DFT results

* monoclinic Nd2Ti3O9 (No. 8): DFT-r2SCAN average volume per atom 12.3 Å^3/atom
* rhombohedral Sr5O4 (No. 166): r2SCAN+rVV10 ΔHf -2.63 eV atom⁻¹
* MnSnSi2O6 (C2/c): r2SCAN+U net magnetization 0.00 μ_B/atom
* rhombohedral BaSn2Bi(0001) slab (No. 166): r2SCAN+rVV10 specific surface energy 0.54 J m⁻²
* NaTi3Ru2IrAlBi (I-4m2): DFT-PBEsol shear modulus G 48 GPa, Young's modulus of elasticity 120 GPa
* NaCrTiO4 (Pmmn), (010) surface: DFT-r2SCAN specific surface energy 0.61 J m⁻²
* Co3Si (P63/mmc): DFT-r2SCAN shear modulus G 78 GPa, Young's modulus of elasticity 209 GPa
* hexagonal Co3GeSi2 (No. 191), H_i defect: DFT-r2SCAN (remark: in a cell of 12 atoms) binding energy of a single interstitial H atom 0.04 eV, effective volume of one added hydrogen atom 1.6 Å^3
* rhombohedral MgAl4As4S (No. 160): DFT-r2SCAN calculated density 3.37 g/cc, E_compound − E_competing phases 26 meV per atom, cohesive energy 3.86 eV atom⁻¹
* orthorhombic Cu2Ta4O11 (No. 20): DFT-HSE06 net magnetization 0.00 μ_B/atom
* monoclinic GdAg12Cd5AlSn5Te12Se12 (No. 5): DFT-HSE06 theoretical band gap 0.77 eV
* orthorhombic ThRu3 (No. 63): DFT-PBEsol ΔHf -0.09 eV atom⁻¹
* rhombohedral K2Ti(OH)6 (No. 148): r2SCAN+rVV10 shear modulus G 22 GPa, Young's modulus of elasticity 57 GPa
* orthorhombic tin telluride (No. 62): r2SCAN+rVV10 bulk modulus 25 GPa; vs observed: SnTe (rock-salt, Fm-3m): bulk modulus = 42 GPa
* triclinic BiSc4IrSb4I30 (No. 1): DFT-HSE06 theoretical band gap 2.56 eV
* CsSr2LaRu4Ir4Si4As4 (P4mm): DFT-r2SCAN E_compound − E_competing phases 52 meV per atom, cohesive energy 5.41 eV atom⁻¹, DOS(EF) 0.56 per eV per atom
* Mg8Nb7O24(PO4) (P1): r2SCANh theoretical band gap 4.81 eV
* trigonal RbHf8N9 (No. 164): DFT-r2SCAN net magnetization 0.00 μ_B/atom
* cubic PtInSn(111) slab (No. 216): RPBE (remark: on the In side of (111), nearest to In and Pt) RPBE dissociative adsorption energy of CH4 (adjacent fragments) 1.01 eV
* trigonal CsRb2NaW2S8 (No. 164): HSE06+D3 ΔHf -1.00 eV atom⁻¹
* Re2BC (P-3m1), rich: C: DFT-r2SCAN surface energy of the most stable facet and termination in the C-rich limit 3.59 J m⁻², work function of the most stable termination of the lowest-energy surface in the C-rich limit 5.19 eV
* monoclinic ZrNb2C3 (No. 12), compare: mixture: BEEF-vdW against the same mixture relaxed again formation energy from competing phases (BEEF-vdW) 17 meV per atom
* cubic gold diantimonide(100) slab (No. 205), slab: large: BEEF-vdW, on RPBE's structures COOH adsorption energy (BEEF-vdW) -0.04 eV, HCOO adsorption energy (BEEF-vdW) -0.60 eV, E_ads(COOH) − E_ads(HCOO) (BEEF-vdW) 0.56 eV
* monoclinic LiAgAu2Ti2O6 (No. 5): DFT-r2SCAN shear modulus G 49 GPa, Young's modulus of elasticity 130 GPa
* cubic gallium oxide (No. 206): DFT-HSE06 net magnetization 0.00 μ_B/atom
* orthorhombic bismuth metasilicate (No. 36): G0W0 with spin-orbit coupling theoretical band gap 4.16 eV
* monoclinic LaCoSi3 (No. 12): DFT-r2SCAN average volume per atom 16.8 Å^3/atom
* rhombohedral NaAlSnP2 (No. 160): r2SCAN+rVV10 net magnetization 0.00 μ_B/atom
* ZnNbF6 (R-3): r2SCANh theoretical Eg (direct) 1.93 eV, theoretical Eg^SOC 1.88 eV, calculated density 4.09 g/cc, E_compound − E_competing phases 0 meV per atom
* monoclinic SrGe(PO4)2 (No. 12): r2SCANh theoretical Eg (direct) 6.56 eV, calculated density 4.00 g/cc, E_compound − E_competing phases -24 meV per atom
* triclinic Ba6Zn6Ge6O23(O2) (No. 1): derived from HSE06, and from the study of self-trapping (r2SCAN, with the carrier's self-interaction removed), with any spin-orbit correction theoretical energy gap, corrected for any spin-orbit coupling, minus the depth of the self-trapped hole (STH) state measured from the VBM 1.52 eV
* LiRh3O6 (C2/m): DFT-r2SCAN bulk modulus 75 GPa